hcp Ti, monovacancy, in the lowest form on its migration path
functional: r2SCAN
remark: the same calculation in PBEsol missed its lab check
relaxation volume: -6.6 Å³

corundum (Al₂O₃), N substitutional on O, charge 0, spin 1/2, about C2 symmetry, nucleus: Al with 5 O at 1.86 to 2.00 Å and 1 N at 1.89 Å, 1.89 Å from the atom with the most spin, mean of 2 alike
functional: r2SCAN on HSE06 geometries
quadrupole coupling eQVzz/h of ²⁷Al: -5.77 MHz
net spin on the atom (in its Voronoi cell): 0.001 electrons